- LiNbO3-type LiO₃Ta (112̄0), 10.3 Å thick film: GGA-PBE calculated E_g (direct) 3.488 eV; vs experiment: bulk LiO3Ta (R3c): smallest direct gap 4.9 eV (298 K)